Computed values

## PdNi3TiZrHfAs4 (Pm, No. 6)
HSE06 + spin-orbit coupling results
undoped electrical conductivity over relaxation time along the best-conducting direction at 300 K: 29 ×10¹⁸ per Ω m s
undoped electrical conductivity over relaxation time along the best-conducting direction at 600 K: 32 ×10¹⁸ per Ω m s
undoped electrical conductivity over relaxation time along the best-conducting direction at 900 K: 38 ×10¹⁸ per Ω m s
undoped σ/τ along the second-best conducting axis at 300 K: 15 ×10¹⁸ per Ω m s
undoped σ/τ along the second-best conducting axis at 600 K: 17 ×10¹⁸ per Ω m s
undoped σ/τ along the second-best conducting axis at 900 K: 19 ×10¹⁸ per Ω m s

## Ga2Te3 (Cc, No. 9)
HSE06 + spin-orbit coupling results
undoped electrical conductivity over relaxation time along the best-conducting direction at 600 K: 0.00010 ×10¹⁸ per Ω m s
undoped electrical conductivity over relaxation time along the best-conducting direction at 900 K: 0.0084 ×10¹⁸ per Ω m s
undoped σ/τ along the second-best conducting axis at 600 K: 5.7e-05 ×10¹⁸ per Ω m s
undoped σ/τ along the second-best conducting axis at 900 K: 0.0051 ×10¹⁸ per Ω m s
σ3/τ (undoped, 600 K): 3.8e-05 ×10¹⁸ per Ω m s
σ3/τ (undoped, 900 K): 0.0035 ×10¹⁸ per Ω m s

## Ag2BaGeS4 (I-42m, No. 121)
r²SCAN + spin-orbit coupling results
a-axis electrical conductivity per relaxation time σ/τ of the undoped material at 600 K: 0.00013 ×10¹⁸ per Ω m s
a-axis electrical conductivity per relaxation time σ/τ of the undoped material at 900 K: 0.0069 ×10¹⁸ per Ω m s
conductivity-to-relaxation-time ratio (undoped, c direction, 600 K): 7.7e-05 ×10¹⁸ per Ω m s
conductivity-to-relaxation-time ratio (undoped, c direction, 900 K): 0.0041 ×10¹⁸ per Ω m s

## Bi2Se2S (R-3m, No. 166)
r²SCAN + spin-orbit coupling results
remark: The undoped crystal's own electrons and holes change the coefficient by 10 μV/K or more up to 10¹⁸ per cm³ at 300 K, up to 10¹⁹ at 600 K and up to 10²⁰ at 900 K, and the second set's often at heavier doping and lower temperature too. Those values, of which some even have their sign reversed, hang on the gap, and on giving electrons and holes the same relaxation time. r2SCAN usually makes a gap too narrow. HSE06 gives these bands a gap of 0.13 eV
relaxation-time-normalized electrical conductivity of the undoped crystal at 300 K: 0.16 ×10¹⁸ per Ω m s
relaxation-time-normalized electrical conductivity of the undoped crystal at 600 K: 0.76 ×10¹⁸ per Ω m s
relaxation-time-normalized electrical conductivity of the undoped crystal at 900 K: 2.1 ×10¹⁸ per Ω m s

## CaSn2O3 (Pnma)
r²SCAN + spin-orbit coupling results
a-axis electrical conductivity per relaxation time σ/τ of the undoped material at 900 K: 0.00034 ×10¹⁸ per Ω m s
undoped electrical conductivity over relaxation time along the b axis at 900 K: 0.00021 ×10¹⁸ per Ω m s
conductivity-to-relaxation-time ratio (undoped, c direction, 900 K): 0.00012 ×10¹⁸ per Ω m s

## AlYSi (Cmcm, No. 63)
r²SCAN + spin-orbit coupling results
remark: The undoped crystal's own electrons and holes change the coefficient by 10 μV/K or more up to 10²¹ per cm³ at 300 K, up to 10²¹ at 600 K and up to 10²¹ at 900 K, and the second set's often at heavier doping and lower temperature too. Those values hang on the overlap, and on giving electrons and holes the same relaxation time. r2SCAN can close a real gap
a-axis electrical conductivity per relaxation time σ/τ of the undoped material at 300 K: 510 ×10¹⁸ per Ω m s
a-axis electrical conductivity per relaxation time σ/τ of the undoped material at 600 K: 500 ×10¹⁸ per Ω m s
a-axis electrical conductivity per relaxation time σ/τ of the undoped material at 900 K: 500 ×10¹⁸ per Ω m s
undoped electrical conductivity over relaxation time along the b axis at 300 K: 200 ×10¹⁸ per Ω m s
undoped electrical conductivity over relaxation time along the b axis at 600 K: 200 ×10¹⁸ per Ω m s
undoped electrical conductivity over relaxation time along the b axis at 900 K: 200 ×10¹⁸ per Ω m s

## TiBaN2 (P4/nmm, No. 129)
HSE06 + spin-orbit coupling results
relaxation-time-normalized electrical conductivity of the undoped crystal at 900 K: 0.00041 ×10¹⁸ per Ω m s

## beta-SrSi2
r²SCAN + spin-orbit coupling results
remark: The undoped crystal's own electrons and holes change the coefficient by 10 μV/K or more up to 10²¹ per cm³ at 300 K, up to 10²¹ at 600 K and up to 10²¹ at 900 K, and the second set's often at heavier doping and lower temperature too. Those values, of which some even have their sign reversed, hang on the overlap, and on giving electrons and holes the same relaxation time. r2SCAN can close a real gap. HSE06 gives these bands no gap
relaxation-time-normalized electrical conductivity of the undoped crystal at 300 K: 270 ×10¹⁸ per Ω m s
relaxation-time-normalized electrical conductivity of the undoped crystal at 600 K: 270 ×10¹⁸ per Ω m s
relaxation-time-normalized electrical conductivity of the undoped crystal at 900 K: 270 ×10¹⁸ per Ω m s

## HgCu2SiSe2S2 (Fmm2, No. 42)
r²SCAN + spin-orbit coupling results
remark: The undoped crystal's own electrons and holes change the coefficient by 10 μV/K or more up to 10¹⁸ per cm³ at 600 K and up to 10¹⁹ at 900 K, and the second set's often at heavier doping and lower temperature too. Those values, of which some even have their sign reversed, hang on the gap, and on giving electrons and holes the same relaxation time. r2SCAN usually makes a gap too narrow. HSE06 gives these bands a gap of 1.30 eV
a-axis electrical conductivity per relaxation time σ/τ of the undoped material at 300 K: 4.3e-05 ×10¹⁸ per Ω m s
a-axis electrical conductivity per relaxation time σ/τ of the undoped material at 600 K: 0.031 ×10¹⁸ per Ω m s
a-axis electrical conductivity per relaxation time σ/τ of the undoped material at 900 K: 0.39 ×10¹⁸ per Ω m s
undoped electrical conductivity over relaxation time along the b axis at 300 K: 6.6e-05 ×10¹⁸ per Ω m s
undoped electrical conductivity over relaxation time along the b axis at 600 K: 0.042 ×10¹⁸ per Ω m s
undoped electrical conductivity over relaxation time along the b axis at 900 K: 0.48 ×10¹⁸ per Ω m s

## Al4Zr2C5 (R-3m, No. 166)
r²SCAN + spin-orbit coupling results
remark: The undoped crystal's own electrons and holes change the coefficient by 10 μV/K or more up to 10²¹ per cm³ at 300 K, up to 10²¹ at 600 K and up to 10²¹ at 900 K, and the second set's often at heavier doping and lower temperature too. Those values, of which some even have their sign reversed, hang on the overlap, and on giving electrons and holes the same relaxation time. r2SCAN can close a real gap. HSE06 gives these bands no gap
a-axis electrical conductivity per relaxation time σ/τ of the undoped material at 300 K: 150 ×10¹⁸ per Ω m s
a-axis electrical conductivity per relaxation time σ/τ of the undoped material at 600 K: 160 ×10¹⁸ per Ω m s
a-axis electrical conductivity per relaxation time σ/τ of the undoped material at 900 K: 160 ×10¹⁸ per Ω m s
conductivity-to-relaxation-time ratio (undoped, c direction, 300 K): 24 ×10¹⁸ per Ω m s
conductivity-to-relaxation-time ratio (undoped, c direction, 600 K): 24 ×10¹⁸ per Ω m s
conductivity-to-relaxation-time ratio (undoped, c direction, 900 K): 23 ×10¹⁸ per Ω m s

## Ca2Ba2Sb2O (I4/mmm, No. 139)
r²SCAN + spin-orbit coupling results
remark: The undoped crystal's own electrons and holes change the coefficient by 10 μV/K or more up to 10¹⁸ per cm³ at 600 K and up to 10¹⁹ at 900 K, and the second set's often at heavier doping and lower temperature too. Those values hang on the gap, and on giving electrons and holes the same relaxation time. r2SCAN usually makes a gap too narrow. HSE06 gives these bands a gap of 0.72 eV
relaxation-time-normalized electrical conductivity of the undoped crystal at 300 K: 5.3e-05 ×10¹⁸ per Ω m s
relaxation-time-normalized electrical conductivity of the undoped crystal at 600 K: 0.021 ×10¹⁸ per Ω m s
relaxation-time-normalized electrical conductivity of the undoped crystal at 900 K: 0.19 ×10¹⁸ per Ω m s

## TaLaON2 (Fmmm, No. 69)
r²SCAN + spin-orbit coupling results
remark: The undoped crystal's own electrons and holes change the coefficient by 10 μV/K or more up to 10¹⁹ per cm³ at 900 K, and the second set's often at heavier doping and lower temperature too. Those values hang on the gap, and on giving electrons and holes the same relaxation time. r2SCAN usually makes a gap too narrow. HSE06 gives these bands a gap of 1.60 eV
relaxation-time-normalized electrical conductivity of the undoped crystal at 600 K: 0.00098 ×10¹⁸ per Ω m s
relaxation-time-normalized electrical conductivity of the undoped crystal at 900 K: 0.046 ×10¹⁸ per Ω m s